Simulation summary

We ran BEEF-vdW on VLiTe2 (space group P63/mmc) (-1% biaxial strain parallel to (0001)) and found that its volume is 22 Å³/atom.
When Co2MgP2 (space group I4/mmm) is calculated with hybrid DFT (HSE06), the elastic constant C33 is 350.5 GPa, the elastic constant C44 is 75.76 GPa, the Poisson's ratio (Hill average) is 0.286, the longitudinal speed of sound in a polycrystal is 7.386 km/s, the transverse speed of sound in a polycrystal is 4.043 km/s and the elastic Debye temperature is 581.7 K.
When P2O2Te (space group I4/mmm) is calculated with hybrid DFT (HSE06) (remark: without LO-TO splitting), the top optical phonon is 448 cm-1.
We ran DFT (LDA) on Cu2MgSiSSe3 (space group Cm) and found that its volume is 20 Å³/atom.
We ran hybrid DFT (HSE06) on Zr2TiMgC (space group P4/mmm) (using the MgScZr2C cell parameters) and found that its density of states within about 0.2 eV of the Fermi level is 0.439 states/eV per atom.
We ran PET-OMAD-S (machine-learned potential) on Zn2CuY3 (space group P-3m1) and found that its shear modulus (Hill average) is 30.40 GPa, its Young's modulus (Hill average) is 78.71 GPa, its elastic constant C11 is 108.1 GPa, its elastic constant C12 is 46.09 GPa, its elastic constant C13 is 37.33 GPa and its elastic constant C33 is 117.3 GPa.
We ran DFT (r2SCAN) on ZnMg4O5 (space group I4/mmm) (at p = 12 GPa) and found that its change in volume is -5.870 %.
When Cd2Zn2Se2TeS (space group P1) is calculated with DFT (PBEsol), the bulk modulus is 57 GPa.